Calculated properties

[DFT (r2SCAN)] Al₅N₃PBi [R3m, no. 160]: formation energy from the elements = -0.82 eV per atom
[WC] ordered Cd₀.₆Zn₀.₄Se [Imm2, no. 44] (remark: doubtful: it includes the strain energy of another functional's geometry): formation energy from the elements = -0.60 eV per atom
[DFT (r2SCAN)] ZrTiFe₂Ir₂In₂ [P4̄m2, no. 115]: formation energy from the elements = -0.34 eV per atom
[DFT-PBEsol] CaMgMnGa₂ [P4/mmm, no. 123]: formation energy from the elements = -0.06 eV per atom
[DFT (r2SCAN)] WAlSe₄ [C2/m, no. 12]: formation energy from the elements = -0.53 eV per atom
[MACE-MPA-0 (machine-learned potential)] Ni₃Cd₄ [R3̄m, no. 166]: formation energy from the elements = 0.20 eV per atom
[RPA@r2SCAN] LiYTi2O6 [R3]: formation energy from the elements = -3.24 eV per atom
[DFT-PBEsol] Sr3ScPt4 [P4/mmm]: formation energy from the elements = -0.77 eV per atom
[MACE-MPA-0 (machine-learned potential)] BaSrIn2P2 [P-3m1]: formation energy from the elements = -0.62 eV per atom
[DFT (r2SCAN)] Ga5Al3N8 [Amm2]: formation energy from the elements = -1.04 eV per atom
[DFT (r2SCAN)] AlB₃Sb₄ [R3m, no. 160]: formation energy from the elements = 0.33 eV per atom
[DFT-PBEsol] HfZrIrCo [F4̄3m, no. 216] (remark: not the ground state): formation energy from the elements = -0.59 eV per atom